Q: What does DFT-LDA give for Pb3SnS4 (P4/mmm)?
A: The volume is 24 A^3/atom.